Computed values

| Compound | System | Method | Result |
|---|---|---|---|
| the first intermediate in the aqueous oxidation of the Si-Si bond of SiH2(SiH3)-SiH3 (a cluster model of silicon) by HO2⁻ | no further explicit waters, etchant at 1 mol/L, multistep oxidation; at this point: with the bond whole | B3LYP-D4/C-PCM | Si-Si bond distance (bond to the leaving group) 2.375 Å |
| second transition state in the aqueous cleavage of the Si-Si bond of SiH(SiH3)F-SiH3 (a cluster model of silicon) by acid hydrolysis with H3O⁺ | 3 further explicit waters, etchant at 1 mol/L, associative path; at this point: Si-Si breaks and 2 H transfers | B3LYP-D4/C-PCM | Si-Si bond distance (bond to the leaving group) 2.930 Å; magnitude of the imaginary wavenumber 114 cm⁻¹ |
| the second transition state in the aqueous cleavage of the Si-Si bond of SiH2F-SiH3 (a cluster model of silicon) by NH2O⁻ | 3 further explicit waters, etchant at 1 mol/L, associative path; at this point: Si-O forms | B3LYP-D4/C-PCM | Si-Si bond distance (bond to the leaving group) 2.416 Å; magnitude of the imaginary wavenumber 78 cm⁻¹; internuclear distance of the nascent Si–O bond 2.377 Å; ∠(forming bond, bond to LG) 86 deg |
| the third transition state in the aqueous cleavage of the Si-Si bond of Si(OH)3-Si(SiH3)3 (a cluster model of silicon) by OH⁻ | 3 further explicit waters, etchant at 1 mol/L, associative path; at this point: H transfer | B3LYP-D4/C-PCM | Si-Si bond distance (bond to the leaving group) 4.039 Å; magnitude of the imaginary wavenumber 1604 cm⁻¹ |
| initial transition state for cleaving the Si-Si bond of SiH2(SiH3)-SiH3 (cluster model of Si) with aqueous OH⁻ | 6 further explicit waters, etchant at 1 mol/L, associative path; at this point: Si-O forms | B3LYP-D4/C-PCM | Si-Si bond distance (bond to the leaving group) 2.341 Å; magnitude of the imaginary wavenumber 89 cm⁻¹; internuclear distance of the nascent Si–O bond 2.207 Å; ∠(forming bond, bond to LG) 83 deg |
| the fourth intermediate in the aqueous cleavage of the Si-Si bond of SiH2(NH2)-SiH3 (a cluster model of silicon-rich nitride) by F⁻ | 3 further explicit waters, etchant at 1 mol/L, associative path; at this point: with the bond broken and a new group on the center | B3LYP-D4/C-PCM | Si-Si bond distance (bond to the leaving group) 4.460 Å |
| third transition state in the aqueous cleavage of the Si-Si bond of Si(SiH3)2(OH)-SiH3 (a cluster model of silicon) by NH3 | 3 further explicit waters, etchant at 1 mol/L, associative path; at this point: H transfer | B3LYP-D4/C-PCM | Si-Si bond distance (bond to the leaving group) 3.951 Å; magnitude of the imaginary wavenumber 1008 cm⁻¹ |
| second transition state in the aqueous oxidation of the Si-Si bond of SiHF-Si on an edge of a ten-atom cage cut from silicon and capped with H, as on a (100) face (a cluster model of silicon) by H2SO5 | 3 further explicit waters, etchant at 1 mol/L, its parts already together, multistep oxidation; at this point: Si-O forms, Si-Si breaks, O-O breaks and H transfer | B3LYP-D4/C-PCM | Si-Si bond distance (bond to the leaving group) 2.424 Å; magnitude of the imaginary wavenumber 397 cm⁻¹ |
| second transition state in the aqueous cleavage of the Si-Si bond of SiF3-Si(SiH3)2GeH3 (a cluster model of SiGe) by F⁻ | 3 further explicit waters, etchant at 1 mol/L, associative path; at this point: Si-O forms | B3LYP-D4/C-PCM | Si-Si bond distance (bond to the leaving group) 2.367 Å; magnitude of the imaginary wavenumber 60 cm⁻¹; internuclear distance of the nascent Si–O bond 2.656 Å; ∠(forming bond, bond to LG) 81 deg |
| the second intermediate in the aqueous oxidation of the Si-Si bond of SiH2(OH)-SiH3 (a cluster model of silicon) by H2O2 with F⁻ | 3 further explicit waters, etchant at 1 mol/L, its parts already together, multistep oxidation; at this point: adduct | B3LYP-D4/C-PCM | Si-Si bond distance (bond to the leaving group) 2.351 Å |
| second transition state in the aqueous cleavage of the Si-Si bond of Si(OH)F-Si on an edge of a ten-atom cage cut from silicon and capped with H, as on a (100) face (a cluster model of silicon) by NH2O⁻ | 3 further explicit waters, etchant at 1 mol/L, associative path; at this point: Si-Si breaks | B3LYP-D4/C-PCM | Si-Si bond distance (bond to the leaving group) 2.959 Å; magnitude of the imaginary wavenumber 40 cm⁻¹ |
| first transition state in the aqueous cleavage of the Si-Si bond of Si(SiH3)3-SiH3 (a cluster model of silicon) by OH⁻ with N(CH3)4⁺ | 3 further explicit waters, etchant at 1 mol/L, its parts already together, associative path; at this point: Si-O forms | B3LYP-D4/C-PCM | Si-Si bond distance (bond to the leaving group) 2.345 Å; magnitude of the imaginary wavenumber 75 cm⁻¹; internuclear distance of the nascent Si–O bond 2.102 Å; ∠(forming bond, bond to LG) 85 deg |
| second reaction intermediate of aqueous-phase cleavage of SiH2(OH)-SiH(SiH3)2, a silicon cluster model, at the Si-Si bond by the HF2⁻ anion | 3 further explicit waters, etchant at 1 mol/L, associative path; at this point: with the bond broken and a new group on the center | B3LYP-D4/C-PCM | Si-Si bond distance (bond to the leaving group) 5.005 Å; angle between the newly formed bond and the leaving-group bond 56 deg |
| the intermediate in the aqueous cleavage of the Si-Si bond of SiH(OSiH3)2-SiH3 (a cluster model of silicon's native oxide) by HF2⁻ with NH4⁺ | 3 further explicit waters, etchant at 1 mol/L, its parts already together, associative path; at this point: adduct | B3LYP-D4/C-PCM | Si-Si bond distance (bond to the leaving group) 2.350 Å; Si–F bond distance (new bond) 1.782 Å; angle between the newly formed bond and the leaving-group bond 92 deg |
| first intermediate in the aqueous cleavage of the Si-Si bond of Si(OH)3-Si(SiH3)2GeH3 (a cluster model of SiGe) by water | 3 further explicit waters, in pure water, associative path; at this point: adduct | B3LYP-D4/C-PCM | Si-Si bond distance (bond to the leaving group) 2.355 Å |
| the intermediate in the aqueous cleavage of the Si-Si bond of SiH2(SiH3)-SiH3 (a cluster model of silicon) by HF | 6 further explicit waters, etchant at 1 mol/L, associative path; at this point: adduct | B3LYP-D4/C-PCM | Si-Si bond distance (bond to the leaving group) 2.470 Å; Si–F bond distance (new bond) 1.879 Å; angle between the newly formed bond and the leaving-group bond 176 deg |
| third transition state in the aqueous cleavage of the Si-Si bond of SiH(SiH3)(OH)-SiH3 (a cluster model of silicon) by F⁻ with NH4⁺ | 3 further explicit waters, etchant at 1 mol/L, its parts already together, associative path; at this point: H transfer | B3LYP-D4/C-PCM | Si-Si bond distance (bond to the leaving group) 4.024 Å; magnitude of the imaginary wavenumber 852 cm⁻¹ |
| the third transition state in the aqueous cleavage of the Si-Si bond of Si(SiH3)(OH)2-SiH3 (a cluster model of silicon) by OH⁻ | 2 further explicit waters, etchant at 1 mol/L, associative path; at this point: H transfer | B3LYP-D4/C-PCM | Si-Si bond distance (bond to the leaving group) 4.074 Å; magnitude of the imaginary wavenumber 1053 cm⁻¹ |
| second reaction intermediate of aqueous-phase cleavage of SiH2(SiH3)-SiH3, a silicon cluster model, at the Si-Si bond by the HF2⁻ anion | 6 further explicit waters, etchant at 1 mol/L, associative path; at this point: with the bond broken and a new group on the center | B3LYP-D4/C-PCM | Si-Si bond distance (bond to the leaving group) 3.944 Å; Si–F bond distance (new bond) 1.661 Å; angle between the newly formed bond and the leaving-group bond 90 deg |
| second intermediate in the aqueous cleavage of the Si-Si bond of Si(OH)F-Si on an edge of a ten-atom cage cut from silicon and capped with H, as on a (100) face (a cluster model of silicon) by HF2⁻ with NH4⁺ | 3 further explicit waters, etchant at 1 mol/L, its parts already together, associative path; at this point: with the bond broken and a new group on the center | B3LYP-D4/C-PCM | Si-Si bond distance (bond to the leaving group) 4.251 Å |
| gas-phase oxidative addition of Si2H6 to Ir(Me-amd)(CO), giving Ir(Me-amd)(SiH3)2(CO) | Me-amd: N,N'-dimethylacetamidinate | ωB97X-D3(BJ) | length of the broken Si–Si bond at the product geometry 2.84 Å; Mayer BO of the ruptured Si-Si bond at the product geometry 0.23; interatomic distance R(Ir-Si) of the newly created bond in the product 2.32 Å; Hirshfeld charge at the Ir center of the product 0.09 e |
| fourth transition state in the aqueous cleavage of the Si-Si bond of SiF3-Si(SiH3)2GeH3 (a cluster model of SiGe) by OH⁻ | 3 further explicit waters, etchant at 1 mol/L, associative path; at this point: H transfer | B3LYP-D4/C-PCM | Si-Si bond distance (bond to the leaving group) 4.112 Å; magnitude of the imaginary wavenumber 1039 cm⁻¹ |